{"compound": "W at the Se position paired with a vacancy of Se across the layer in a free-standing 2H-WSe₂ monolayer", "method": "r2SCAN+rVV10", "remark": "not checked against measurements", "binding energy Eb (positive = bound) for neutral defects [eV]": 0.75}
{"compound": "oxygen–nitrogen-vacancy complex, with oxygen on the boron sublattice, in a free-standing hexagonal BN monolayer", "method": "r2SCAN+rVV10", "remark": "the same atoms are lower as another defect; not checked against measurements", "binding energy Eb (positive = bound) for neutral defects [eV]": 6.16}
{"compound": "Cr_Mo–V_S complex in free-standing monolayer 2H-MoS₂", "method": "rev-vdW-DF2", "remark": "its spin or shape changed in this method; not checked against measurements", "binding energy Eb (positive = bound) for neutral defects [eV]": 0.09}
{"compound": "Mo at the Se position paired with a vacancy of Se across the layer in a free-standing 2H-MoSe₂ monolayer", "method": "HSE06", "remark": "not checked against measurements", "binding energy Eb (positive = bound) for neutral defects [eV]": 0.29}
{"compound": "substitutional V on the W site next to a vacancy of S in a freestanding 2H-WS₂ monolayer", "method": "HSE06", "remark": "not checked against measurements", "binding energy Eb (positive = bound) for neutral defects [eV]": 0.20}